First-principles data

According to HSE06 + one-dimensional multiphonon theory, the (Ga<sub>Si</sub>–Ga<sub>Si</sub>) defect complex in diamond cubic silicon (net magnetization 1 μB (q = -1), 0 μB (q = -2)) (remark: the pair isn't bound at some charges; from an extrapolated curve; other routes probably dominate; such values missed their lab check badly, and real capture can be far faster) has a σ<sub>p</sub> (direct multiphonon, 300 K, q = -2) of 5.5e-21 cm², a σ<sub>p</sub> (direct multiphonon, 150 K, q = -2) of 1.9e-22 cm², a σ<sub>p</sub> (direct multiphonon, 450 K, q = -2) of 8.5e-20 cm², a hole capture coefficient C<sub>p</sub> at 300 K by direct multiphonon capture, initial charge state -2 of 8.5e-14 cm³/s and a local Arrhenius activation energy of the cross-section for capturing a hole at charge -2, near 300 K of 0.16 eV.
According to DD-r2SCAN + one-dimensional multiphonon theory with HSE06 coupling, the point defect Mg<sub>Sn</sub> in rutile stannic oxide (space group P4<sub>2</sub>/mnm, tetragonal) (net magnetization 1 μB (q = -1), 0 μB (q = -2)) (remark: the carrier changes its orbital on the way; from an extrapolated curve; near or past the s-wave limit, so it only shows fast capture; such values missed their lab check badly, and real capture can be far faster) has a σ<sub>p</sub> (direct multiphonon, 300 K, q = -2) of 3.6e-13 cm².
According to HSE06 + one-dimensional multiphonon theory, the (H<sub>i</sub>–Fe<sub>Ga</sub>) defect complex in β-gallium(III) oxide (Ga site in a shell of 6 O, mean radius 2.00 Å, charge states +2 and +1 with net moments of 4 μB and 5 μB respectively) (remark: the pair isn't bound at some charges; the host also self-traps holes; the repulsion is overstated; such values missed their lab check badly, and real capture can be far faster) has a σ<sub>p</sub> (direct multiphonon, 300 K, q = +1) of 8.6e-22 cm², a σ<sub>p</sub> (direct multiphonon, 150 K, q = +1) of 7.3e-24 cm², a σ<sub>p</sub> (direct multiphonon, 450 K, q = +1) of 1e-20 cm², a hole capture coefficient C<sub>p</sub> at 300 K by direct multiphonon capture, initial charge state +1 of 5.2e-15 cm³/s and a local Arrhenius activation energy of the cross-section for capturing a hole at charge +1, near 300 K of 0.17 eV.
According to HSE06 + one-dimensional multiphonon theory, the point defect Cr<sub>Hf</sub> in ordered Hf<sub>0.5</sub>Zr<sub>0.5</sub>O<sub>2</sub> (space group Pc, monoclinic) (net magnetization 2 μB (q = 0), 3 μB (q = -1)) (remark: the host also self-traps holes; near or past the s-wave limit, so it only shows fast capture; depends on where the coupling is taken; such values missed their lab check badly, and real capture can be far faster) has a σ<sub>p</sub> (direct multiphonon, 300 K, q = -1) of 1.9e-14 cm², a σ<sub>p</sub> (direct multiphonon, 150 K, q = -1) of 2.5e-14 cm², a σ<sub>p</sub> (direct multiphonon, 450 K, q = -1) of 1.8e-14 cm², a hole capture coefficient C<sub>p</sub> at 300 K by direct multiphonon capture, initial charge state -1 of 1.4e-07 cm³/s and a local Arrhenius activation energy of the cross-section for capturing a hole at charge -1, near 300 K of -0.01 eV.
According to HISS + one-dimensional multiphonon theory with HSE06 coupling, the point defect W<sub>Si</sub> in 3C-silicon carbide (space group F-43m, cubic) (net magnetization 0 μB (q = +2), 1 μB (q = +1)) (remark: from an extrapolated curve; other routes probably dominate; such values missed their lab check badly, and real capture can be far faster) has a direct MPE electron capture cross section at 300 K (initial charge +2) of 2.5e-23 cm².
At the HISS + one-dimensional multiphonon theory with HSE06 coupling level, the point defect Ta<sub>Al</sub> in wurtzite aluminum nitride (net magnetization 1 μB (q = +1), 2 μB (q = 0)) (remark: the carrier changes its orbital on the way; other routes probably dominate; depends on where the coupling is taken; such values missed their lab check badly, and real capture can be far faster) shows a direct MPE electron capture cross section at 300 K (initial charge +1) of 3e-20 cm².
According to DD-r2SCAN + one-dimensional multiphonon theory with HSE06 coupling, the point defect Te<sub>O</sub> in wurtzite zinc(II) oxide (space group P6<sub>3</sub>mc, hexagonal) (spin state with total moment 0 μB for defect charge +4 and 1 μB for defect charge +3, metastable form of the defect at charge +3) (remark: the same atoms are lower as another defect; a lower electronic state was found; one charge is never the lowest (negative U); an unsure charge correction; one vibration describes it poorly; from an extrapolated curve; other routes probably dominate; such values missed their lab check badly, and real capture can be far faster) has a direct MPE electron capture cross section at 300 K (initial charge +4) of 1.3e-21 cm².
At the r2SCAN + one-dimensional multiphonon theory with HSE06 coupling level, the point defect C<sub>i</sub> in zincblende gallium(III) arsenide (space group F-43m, cubic) (net magnetization 2 μB (q = 0), 1 μB (q = -1)) (remark: the spin is unsure; one vibration describes it poorly; such values missed their lab check badly, and real capture can be far faster) shows a direct MPE electron capture cross section at 300 K (initial charge 0) of 7.7e-18 cm².
At the HSE06 + one-dimensional multiphonon theory level, the point defect B<sub>N</sub> in boron nitride (BN) (space group F-43m, cubic) (net magnetization 1 μB (q = -1), 0 μB (q = -2)) (remark: the carrier changes its orbital on the way; such values missed their lab check badly, and real capture can be far faster) shows a direct MPE electron capture cross section at 300 K (initial charge -1) of 1.8e-21 cm², a direct MPE electron capture cross section at 150 K (initial charge -1) of 2.6e-22 cm², a direct MPE electron capture cross section at 450 K (initial charge -1) of 4.9e-21 cm², an electron capture coefficient C<sub>n</sub> at 300 K by direct multiphonon capture, initial charge state -1 of 3.2e-14 cm³/s and an E<sub>σ</sub> for electron capture near 300 K, initial charge state q = -1 of 0.07 eV.
At the r2SCAN + one-dimensional multiphonon theory with HSE06 coupling level, the point defect C<sub>i</sub> in carbon (C) (space group Fd-3m, cubic) (net magnetization 0 μB (q = 0), 1 μB (q = -1)) (remark: the spin is unsure; may be a broken-symmetry spin state; such values missed their lab check badly, and real capture can be far faster) shows a direct MPE electron capture cross section at 300 K (initial charge 0) of 2e-20 cm².
According to r2SCAN + one-dimensional multiphonon theory with HSE06 coupling, the point defect Rh<sub>Ti</sub> in antiferrodistortive STO (net magnetization 2 μB (q = +1), 1 μB (q = 0)) (remark: the carrier changes its orbital on the way; depends on the cell's size; may include a distortion of the host itself; from an extrapolated curve; near or past the s-wave limit, so it only shows fast capture; such values missed their lab check badly, and real capture can be far faster) has a σ<sub>p</sub> (direct multiphonon, 300 K, q = 0) of 2e-14 cm².